Crystal  System  Functional  Remark  200 K lattice thermal conductivity [W m⁻¹ K⁻¹]  400 K lattice thermal conductivity [W m⁻¹ K⁻¹]  600 K lattice thermal conductivity [W m⁻¹ K⁻¹]
3C-carborundum  tin on the silicon site (Sn_Si), neutral charge state, defect density 1×10²⁰ cm⁻³  PBEsol (partly with r²SCAN force constants) + T-matrix and Boltzmann transport  the same calculation in r2SCAN missed its lab check; may not be converged in the phonon mesh; from a small supercell, whose images affect the defect strongly  257  155  111